DFT results

Task: estimate the PBEsol result for ordered Ge$_{0.5}$Si$_{0.5}$O$_{2}$(001) in P2$_{1}$/c (9.4 Å film).
Answer: average nearest-neighbor distance ⟨d$_{NN}$⟩ 1.739 angstrom, distance between the top and bottom atomic planes of the slab 8.839 angstrom and minimum distance between any two atoms 1.648 angstrom

Task: estimate the PBEsol result for the (010) surface of HfTiO4 in Pc (4.7 Å film).
Answer: average nearest-neighbor distance ⟨d$_{NN}$⟩ 1.854 angstrom, distance between the top and bottom atomic planes of the slab 4.178 angstrom and minimum distance between any two atoms 1.813 angstrom

Q: What does PBEsol give for a slab cut parallel to the (001) plane of SiYb (about 8 Å thick, with C for the outermost Si)?
A: The average nearest-neighbor distance ⟨d$_{NN}$⟩ is 2.284 angstrom, the geometric thickness (center to center of the outermost atoms) is 6.097 angstrom and the first-neighbor distance from a substitutional site to the film's host atoms is 1.838 angstrom.

Q: What does PBEsol give for wolframite indium tantalate(010) (11.6 Å film)?
A: The average nearest-neighbor distance ⟨d$_{NN}$⟩ is 1.954 angstrom, the distance between the top and bottom atomic planes of the slab is 10.24 angstrom and the minimum distance between any two atoms is 1.885 angstrom.

Q: What does PBEsol give for a slab cut parallel to the (100) plane of Ge$_{3}$Mg$_{2}$O$_{8}$ (about 10 Å thick (on the ordered crystal's own axes), with Zn for the outermost Mg)?
A: The average nearest-neighbor distance ⟨d$_{NN}$⟩ is 1.886 angstrom, the geometric thickness (center to center of the outermost atoms) is 7.576 angstrom and the first-neighbor distance from a substitutional site to the film's host atoms is 1.841 angstrom.

Task: estimate the PBE result for the (101) surface of PtSi4 in P4/nbm (5.4 Å film).
Answer: average nearest-neighbor distance ⟨d$_{NN}$⟩ 2.413 angstrom, distance between the top and bottom atomic planes of the slab 4.092 angstrom and minimum distance between any two atoms 2.402 angstrom

Q: What does PBEsol give for orthorhombic indium monosulfide(010) in Pnnm (16.0 Å film)?
A: The average nearest-neighbor distance ⟨d$_{NN}$⟩ is 2.555 angstrom, the distance between the top and bottom atomic planes of the slab is 13.31 angstrom and the minimum distance between any two atoms is 2.529 angstrom.

Q: What does PBEsol give for ordered In$_{0.75}$Ga$_{0.25}$P(11$\bar{2}$0) in R3m (4.1 Å film)?
A: The average nearest-neighbor distance ⟨d$_{NN}$⟩ is 2.414 angstrom, the distance between the top and bottom atomic planes of the slab is 2.643 angstrom and the minimum distance between any two atoms is 2.287 angstrom.

Task: estimate the PBEsol result for the (111) surface of LaB6 in Pm-3m (4.8 Å film).
Answer: average nearest-neighbor distance ⟨d$_{NN}$⟩ 1.810 angstrom, distance between the top and bottom atomic planes of the slab 3.088 angstrom and minimum distance between any two atoms 1.620 angstrom

Task: estimate the PBEsol result for AlCoRu(100) in I4mm (7.1 Å film).
Answer: average nearest-neighbor distance ⟨d$_{NN}$⟩ 2.443 angstrom, distance between the top and bottom atomic planes of the slab 5.773 angstrom and minimum distance between any two atoms 2.359 angstrom

Task: estimate the r²SCAN result for Al$_{3}$As$_{4}$Ga$_{3}$Sb$_{2}$(010) in Cm (6.3 Å film).
Answer: average nearest-neighbor distance ⟨d$_{NN}$⟩ 2.484 angstrom, distance between the top and bottom atomic planes of the slab 4.562 angstrom and minimum distance between any two atoms 2.444 angstrom

Q: What does PBE+D3(BJ) give for a 2D form of Cu$_{2}$S$_{2}$Se$_{2}$Te in Fmm2 (2 layers)?
A: The average nearest-neighbor distance ⟨d$_{NN}$⟩ is 2.371 angstrom, the geometric thickness (center to center of the outermost atoms) is 8.374 angstrom and the average spacing between neighboring layers is 5.451 angstrom.